Calculated properties

Q: What does SCAN+rVV10 give for rhombohedral AgLaTe2 (space group R-3m)?
A: The hole conductivity effective mass (directional harmonic mean) is 0.501 m0.

Task: estimate the MS0 result for Sr2LuAsO6 (space group C2/m) (remark: doubtful).
Answer: hole conductivity effective mass (directional harmonic mean) 2.239 m0

Task: estimate the DFT-LDA result for C3BrN (space group P21/m) (remark: doubtful: it relaxed to a cell whose proportions differ from the given one's by over 8%).
Answer: hole conductivity effective mass (directional harmonic mean) 1.143 m0

Q: What does r2SCAN meta-GGA give for BaSrAlGa3O8 (space group P3) (remark: doubtful)?
A: The hole conductivity effective mass (directional harmonic mean) is 2.192 m0.

Task: estimate the DFT (PBEsol) result for CsNaI2 (space group P4/nmm) (remark: doubtful).
Answer: hole conductivity effective mass (directional harmonic mean) 0.877 m0

Q: What does r2SCAN+D3(BJ)-ATM give for monoclinic Na3InP2O8 (space group C2/m)?
A: The hole conductivity effective mass (directional harmonic mean) is 2.079 m0.

Q: What does DFT-LDA give for tetragonal Cd2MgSTe2 (space group I-4m2)?
A: The hole conductivity effective mass (directional harmonic mean) is 0.278 m0.

Q: What does r2SCAN meta-GGA give for monoclinic CdZnAl2In2O8 (space group Cm) (remark: doubtful)?
A: The hole conductivity effective mass (directional harmonic mean) is 1.472 m0.

Q: What does r2SCAN+D3(BJ)-ATM give for orthorhombic ZnAl2O4 (space group Cmcm)?
A: The hole conductivity effective mass (directional harmonic mean) is 1.444 m0.

Q: What does DFT (PBEsol) give for rhombohedral In3GaAlN5 (space group R3m) (remark: doubtful: the gap is so narrow that the bands may be inverted)?
A: The hole conductivity effective mass (directional harmonic mean) is 0.118 m0.

Q: What does r2SCAN meta-GGA give for rhombohedral In3Ga2P2As3 (space group R3m)?
A: The hole conductivity effective mass (directional harmonic mean) is 0.093 m0.

Q: What does r2SCAN+D3(BJ)-ATM give for monoclinic Ba2ZnO2Cl2 (space group C2/m) (remark: doubtful)?
A: The hole conductivity effective mass (directional harmonic mean) is 3.203 m0.

Q: What does r2SCAN meta-GGA give for rhombohedral Sr2ZrPbO6 (space group R3) (remark: doubtful)?
A: The hole conductivity effective mass (directional harmonic mean) is 1.160 m0 and the Γ-point frequency of the computational cell's topmost phonon branch is 733.5 1/cm.

Q: What does r2SCAN+D3(BJ) give for tetragonal Na3AuI2 (space group I4/mmm)?
A: The hole conductivity effective mass (directional harmonic mean) is 1.259 m0.

Q: What does MS0 give for rhombohedral LuGaO3 (space group R-3c)?
A: The hole conductivity effective mass (directional harmonic mean) is 1.484 m0.

Q: What does vdW-DF-C09 give for YGaAl2N4 (space group Cm)?
A: The hole conductivity effective mass (directional harmonic mean) is 1.696 m0.

Task: estimate the r2SCAN meta-GGA result for monoclinic AgGaSeTe (space group Cc).
Answer: hole conductivity effective mass (directional harmonic mean) 0.195 m0

Task: estimate the rVV10 result for trigonal HfSn2S5Se (space group P3m1).
Answer: hole conductivity effective mass (directional harmonic mean) 0.592 m0, Voigt–Reuss–Hill shear modulus 20.91 GPa, aggregate Young's modulus Y (VRH) 52.72 GPa, C11 119.4 GPa and C12 30.18 GPa

Task: estimate the r2SCAN+D3(BJ) result for monoclinic CsRbNa2Cd2O4 (space group Cm) (remark: doubtful).
Answer: hole conductivity effective mass (directional harmonic mean) 2.594 m0

Q: What does HSE06 hybrid DFT give for LiAuSi2 (space group P-6m2) (remark: doubtful: the gap is so narrow that the bands may be inverted)?
A: The hole conductivity effective mass (directional harmonic mean) is 0.526 m0.

Task: estimate the HSE06 hybrid DFT result for tetragonal MnAlSi (space group I4mm) (remark: doubtful).
Answer: hole conductivity effective mass (directional harmonic mean) 1.092 m0

Q: What does DFT-LDA give for rhombohedral MgBeZn2S4 (space group R3m)?
A: The hole conductivity effective mass (directional harmonic mean) is 0.513 m0.

Task: estimate the DFT (PBEsol) result for Cd2Mg3ZnS2Se4 (space group P1).
Answer: hole conductivity effective mass (directional harmonic mean) 0.431 m0, Voigt–Reuss–Hill shear modulus 17.57 GPa, aggregate Young's modulus Y (VRH) 47.61 GPa, Γ-point frequency of the computational cell's topmost phonon branch 347.4 1/cm, energy relative to the composition-weighted average of CdZn2SSe2 and CdMg2SSe2 in their Imm2 forms 4.373 meV atom⁻¹ and isotropic Poisson ratio (VRH) 0.354

Task: estimate the r2SCAN meta-GGA result for rhombohedral FrKCl2 (space group R-3m) (remark: doubtful).
Answer: hole conductivity effective mass (directional harmonic mean) 1.637 m0

Task: estimate the AM05 result for trigonal Pb3Zr2HfO9 (space group P3m1).
Answer: hole conductivity effective mass (directional harmonic mean) 0.954 m0

Q: What does DFT (PBEsol) give for tetragonal K2CdGeSe4 (space group I-4)?
A: The hole conductivity effective mass (directional harmonic mean) is 0.612 m0.

Q: What does r2SCAN meta-GGA give for rhombohedral Sc2LiCuO4 (space group R-3m) ((1+1) SL) (remark: doubtful)?
A: The hole conductivity effective mass (directional harmonic mean) is 5.061 m0.

Q: What does r2SCAN meta-GGA give for monoclinic CaMg5Se6 (space group Cm) (remark: doubtful)?
A: The hole conductivity effective mass (directional harmonic mean) is 0.794 m0.

Q: What does DFT-LDA give for Al5P2As2Sb (space group I-4m2) (remark: doubtful)?
A: The hole conductivity effective mass (directional harmonic mean) is 0.422 m0.

Task: estimate the SOGGA result for orthorhombic CuIrSiS4 (space group Imma) (remark: doubtful).
Answer: hole conductivity effective mass (directional harmonic mean) 0.918 m0

Q: What does DFT (PBEsol) give for monoclinic LuYO4 (space group Cm)?
A: The hole conductivity effective mass (directional harmonic mean) is 1.972 m0, the Voigt–Reuss–Hill shear modulus is 67.88 GPa, the aggregate Young's modulus Y (VRH) is 178.9 GPa, the isotropic Poisson ratio (VRH) is 0.318 and the longitudinal wave speed cL in a polycrystal is 5.869 km s⁻¹.

Task: estimate the r2SCAN meta-GGA result for trigonal Mg5ZnS2Te4 (space group P3m1).
Answer: hole conductivity effective mass (directional harmonic mean) 0.487 m0